Calculated properties

r2SCAN gives VCdAgO4 (No. 63) a shear modulus G of 33 GPa and a modulus of elasticity in tension of 89 GPa. r2SCAN gives W2N3 (Cm) a center of gravity of the occupied W d-projected DOS of -4.98 eV. r2SCAN predicts that Fe13Ge2 (No. 2) has a volumetric mass density of 8.07 g/cm³, a formation energy ΔEcp relative to the most competing phases of 11 meV atom⁻¹, an E_coh per atom of 4.61 eV atom⁻¹ and an electronic DOS g(EF) of 0.51 per eV per atom. r2SCAN predicts that the (11-24) surface of KZnP (P63/mmc) has a γ_surf of 0.5 J/m^2. HSE06 predicts that MnBiCa2O6 (No. 36) (remark: the magnetic order is undecided) has a largest local moment of 1.55 μ_B, a μ0M of 0.16 T and a ferromagnetic stabilization energy relative to the lowest competing magnetic order of 0.0 meV per magnetic atom. r2SCAN+rVV10 gives Mg2Al2SiO5(OH)4 (P21) a volume per atom of 9 A^3/atom. r2SCAN gives GaFe5 (No. 12) a magnetic moment of 2.1 μ_B/atom. DD-RSH-CAM with spin-orbit coupling gives MoZrO5 (No. 15) a theoretical E_gap of 5.3 eV. r2SCAN+rVV10 gives GaNa2H5 (No. 15) a volume per atom of 12 A^3/atom. r2SCAN predicts that CoFe3Pr2Ge4 (No. 115) has a bulk resistivity times mean free path, ρ0λ of 34.2 10⁻¹⁶ Ω m², a ρλ figure of merit along the optimum axis of 30.1 10⁻¹⁶ Ω m², a ρλ along the worst axis of 36.7 10⁻¹⁶ Ω m² and a spin polarization P of the electric current (P < 0 for minority spin) of 0.00 %. r2SCAN gives Al3Fe3Mn2 (No. 8) an E_f of -0.2 eV atom⁻¹. r2SCAN gives Mo3W (No. 225) a volumetric mass density of 12.47 g/cm³, a formation energy ΔEcp relative to the most competing phases of 1 meV atom⁻¹, an E_coh per atom of 6.22 eV atom⁻¹ and an electronic DOS g(EF) of 0.53 per eV per atom. r2SCAN predicts that Ni4Ga3Al (Cm) (no spin) has an E_f of -0.4 eV atom⁻¹. r2SCAN gives a FeMnB3(131) slab (No. 63) a work function φ of 4.7 eV. r2SCAN gives Ga6Pt7Sc4 (No. 229) a volumetric mass density of 11.68 g/cm³, a formation energy ΔEcp relative to the most competing phases of -43 meV atom⁻¹, an E_coh per atom of 5.38 eV atom⁻¹ and an electronic DOS g(EF) of 0.28 per eV per atom. r2SCAN+rVV10 gives SnNa2Se3 (No. 14) a volume per atom of 27 A^3/atom.